Computed values

Formula; Space group; System; Method; Defect formation energy [eV]
Li2HgSiSe4; I-42m, tetragonal; neutral antisite mercury on the silicon sublattice, 32-atom cell, from the pure elements; SevenNet-l3i5 (machine-learned potential); 2.32